Calculated properties

Q: What does PBEsol give for the (11-20) facet of L11 NiCu [R-3m, rhombohedral] (6.2 Å film)?
A: The mean distance to the nearest neighbour is 2.394 Å, the distance between the film's outermost nuclei is 4.921 Å and the shortest distance between two atoms is 2.336 Å.

Task: estimate the PBE result for the (11-20) facet of AuCuSn2 [P-3m1, trigonal] (8.5 Å film) (remark: doubtful: it includes the strain energy of another functional's geometry).
Answer: surface energy 0.6 J/m²

Q: What does r2SCAN give for ZrTaNb4N6 [Cm, monoclinic]?
A: The density of states within about 0.4 eV of the Fermi level is 0.309 states/eV per atom and the energy of mixing from TaNb2N3 and ZrNb2N3 in the Amm2 structure is 9.209 meV/atom.

Task: estimate the SevenNet-l3i5 (machine-learned potential) result for Be2Zn6S6TeSe [Pm, monoclinic].
Answer: bulk modulus 67 GPa

Task: estimate the SCAN result for the (110) facet of half-Heusler ZrCoBi (6.6 Å film).
Answer: ionization energy 4.1 eV

Task: estimate the PBE result for In3Al2As4Sb [R3m, rhombohedral].
Answer: volume 28 Å³ per atom

Task: estimate the PBE result for the (100) facet of TaNbO5 [Pmn2_1, orthorhombic] (9.6 Å film).
Answer: electron affinity 4.1 eV

Q: What does PBEsol give for Na4MoWO8 [F-43m, cubic]?
A: The bulk modulus is 56 GPa.

Q: What does SevenNet-l3i5+D3(BJ) (machine-learned potential) give for the Ga_{Si} defect in chromium silicon telluride [R-3, rhombohedral] (1 in 6)?
A: The substitution energy is -0.2 eV.

Task: estimate the PBEsol result for hafnium titanate [Cm, monoclinic].
Answer: lattice constant a 12.72 Å, lattice constant b 3.857 Å, lattice constant c 6.725 Å and β of the conventional cell 107.1 °

Q: What does GLLB-SC give for an isolated sheet of tin dioxide [P6_3mc, hexagonal] (2 layers) (remark: doubtful)?
A: The hole mass (harmonic mean over directions) is 5.888 m_e.

Task: estimate the r2SCAN result for Cl substituting for Se in Mg3SeTe2 [C2/m] (25% Cl).
Answer: lattice constant a 21.35 Å, lattice constant b 4.127 Å, lattice constant c 7.132 Å, mean distance from the doped site to its 6 nearest neighbours 3.000 Å and change in volume per atom 1.474 %

Task: estimate the PBEsol result for NiPd3GeSi3 [Pm, monoclinic].
Answer: density of states within about 0.4 eV of the Fermi level 0.287 states/eV per atom and energy of mixing from Ni4GeSi3 and Pd4GeSi3 in the Pm structure 19.27 meV/atom

Task: estimate the PBE+D3(BJ) result for a sheet of HfNBr [Pmmn] (1 layer).
Answer: ionization energy 6.1 eV

Q: What does LDA give for palladium?
A: The Drude plasma energy (mean over directions) is 7.005 eV and the resistivity times mean free path, ρλ (mean over directions) is 4.339 10⁻¹⁶ Ω m².
In experiments on Pd (Fm-3m), the plasma energy is 5.5 eV.

Q: What does PBE+D3 give for an isolated sheet of Sn2S3Se [Cm, monoclinic] (2 layers)?
A: The hole mass (harmonic mean over directions) is 0.455 m_e.

Q: What does RPBE give for the (0001) facet of beta-silicon nitride (4.3 Å film)?
A: The electron affinity is 4.3 eV.
Measurements on Si3N4 (amorphous) find an electron affinity of 2.1 eV.

Q: What does HSE06 give for the (110) facet of B2 cesium iodide (6.6 Å film)?
A: The ionization energy is 5.7 eV.
Experiment gives CsI (Pm-3m) an ionisation energy of 6.4 eV (photoemission threshold).

Task: estimate the LDA+U result for the (100) facet of Cd2ZnTe3 [I-4m2, tetragonal] (9.0 Å film) (remark: doubtful: it includes the strain energy of another functional's geometry).
Answer: surface energy 0.4 J/m²

Q: What does PBEsol give for Mg4ZnO5 [C2/m, monoclinic]?
A: The bulk modulus is 163 GPa.

Task: estimate the vdW-DF-C09 result for SnGeBi4Te8 [C2/m, monoclinic].
Answer: calculated band gap 0.5 eV

Q: What does r2SCAN give for the V_{O}[0] defect (5-fold site) in LuBa2Cu3O6 [P4/mmm, tetragonal] (48-atom cell)?
A: The mean outward shift of the defect site's first shell of neighbours is -0.047 Å and the largest shift of a host atom is 0.082 Å.

Task: estimate the rVV10 result for the Zr_{Hf} defect (6-fold site) in Hf2S2SeTe [P3m1, trigonal] (1 in 8).
Answer: substitution energy -0.1 eV

Task: estimate the PET-OMat-S (machine-learned potential) result for the (010) facet of Ti3MoCN [Imm2, orthorhombic] (6.3 Å film).
Answer: surface energy 1.8 J/m²